At the r2SCAN+rVV10 shifted to the HSE06 gap level, BaYAgTe₂Se [C2/m, monoclinic] shows a long-wavelength refractive index of 2.73, an electronic contribution to the dielectric constant of 7.43, an optical constant n at 589 nm of 3.09, a double refraction at long wavelengths of 0.049, a birefringence Δn at 589 nm of 0.123 and a lowest photon energy with direct absorption coefficient α_dir ≥ 1 μm⁻¹ of 2.13 eV. According to r2SCAN+rVV10 shifted to the HSE06 gap, tantalum diselenide [Pm, monoclinic] has a long-wavelength refractive index of 4.65, an electronic contribution to the dielectric constant of 21.6, an optical constant n at 589 nm of 2.92, a double refraction at long wavelengths of 2.032, a birefringence Δn at 589 nm of 0.402 and a lowest photon energy with direct absorption coefficient α_dir ≥ 1 μm⁻¹ of 0.59 eV. According to r2SCAN shifted to the HSE06 gap, Ba₅PuN₄H₂ [Amm2, orthorhombic] has a long-wavelength refractive index of 2.43, an electronic contribution to the dielectric constant of 5.88, an optical constant n at 589 nm of 2.77, a double refraction at long wavelengths of 0.088, a birefringence Δn at 589 nm of 0.235 and a lowest photon energy with direct absorption coefficient α_dir ≥ 1 μm⁻¹ of 2.18 eV. According to r2SCAN+U+rVV10 shifted to the HSE06 gap, BeFe₂Br₈ [P1, triclinic] has a long-wavelength refractive index of 1.97, an electronic contribution to the dielectric constant of 3.89, an optical constant n at 589 nm of 2.11, a double refraction at long wavelengths of 0.140, a birefringence Δn at 589 nm of 0.204 and an Abbe value of 6.8.